Calculated properties

At the r2SCAN+rVV10 level, the reaction P-O + HCl → P-Cl + H-O of one molecule with one P-O bond in B- and P-doped silica glass with B:P:Si = 3:2:14 (simulated as Si$_{28}$B$_6$P$_4$O$_{75}$) (at one 1.56 Å bond picked as typical, with the attacked P bonded to 4 O, and the leaving O to 1 P and 1 Si at an angle of 138° to the bond, with the molecule beside it, before it reacts) (remark: the glass is a bond-switching model) shows an interatomic distance from the attacked P center to the leaving-group O of 1.56 Å, a P(attacked)–Cl(molecule) distance of 6.10 Å, an internuclear distance r from the transferred H to the Cl of the attacking molecule of 1.29 Å and a distance d(O–H) between the leaving and transferred atoms of 4.21 Å.
According to r2SCAN+rVV10, the reaction P-O + H2S → P-SH + H-O of one molecule with one P-O bond in P-doped silica glass (PSG, atomic P/Si = 1/8, Si$_{32}$P$_4$O$_{74}$ supercell) (at one 1.58 Å bond picked for a low transition state, with the attacked P bonded to 4 O, and the leaving O to 1 P and 1 Si at an angle of 143° to the bond, at the transition state) (remark: the glass is a bond-switching model; other bonds change too; the highest of 2 saddles; a higher saddle may lie on the way) has an interatomic distance from the attacked P center to the leaving-group O of 2.16 Å, a P(attacked)–S(molecule) distance of 2.09 Å, an internuclear distance r from the transferred H to the S of the attacking molecule of 3.72 Å and a distance d(O–H) between the leaving and transferred atoms of 1.70 Å.